lithium scandium titanium sulfide (Li2ScTiS4) [No. 10]; r²SCAN; V/N 17.1 Å3/atom
SrLaMnO4 [I4mm]; r2SCAN+U; wavelength of the reflectance dip 540 nm; reflectance at the local minimum of the reflection spectrum 6 %
Ba2Cu2Te4O11Br2 [P-1]; r2SCAN shifted to the HSE06 gap; n_∞ 2.01; ion-clamped dielectric constant 4.02; index of refraction at 589 nm 2.07; static electronic birefringence 0.178; birefringence at 589 nm 0.221; Abbe number 20
cesium sodium tungsten fluoride (CsNaWF6) [No. 163]; r2SCAN+U; magnitude of e²qQ/h at the Na site 1.03 MHz; Na NQR frequency ν_NQR (highest line) 0.515 MHz; principal EFG component V_zz at the W site 38.2 ×10²¹ V/m²; EFG asymmetry parameter η at the W site 0.00; principal EFG component V_zz at the F site 7.92 ×10²¹ V/m²; EFG asymmetry parameter η at the F site 0.47